RPBE on r²SCAN geometries gives Co migration by the vacancy mechanism in ZrN [Fm-3m] (on N's site, paired with a vacancy of N) (remark: not checked against measurements) an impurity–vacancy binding energy (positive if attractive) of 0.02 eV. rev-vdW-DF2//r²SCAN+rVV10 predicts that a neutral Bi atom on Si's site in Si(001)-(2×1):Cl (2.36 nm² slab cell) (remark: r2SCAN+rVV10 missed its lab check) has an energy of the atom in the outermost layer relative to the ninth layer of -0.27 eV, an energy change on moving the atom from the ninth to the second layer of -0.26 eV, a layer-9-to-layer-3 segregation energy, inter-row position, negative values favour segregation of -0.15 eV, an energy of the atom in the third layer under a dimer row relative to the ninth layer of 0.01 eV, a layer-9-to-layer-4 segregation energy, inter-row position, negative values favour segregation of -0.19 eV and a segregation energy from layer 9 to layer 4 (beneath a dimer row), negative if favorable of 0.11 eV.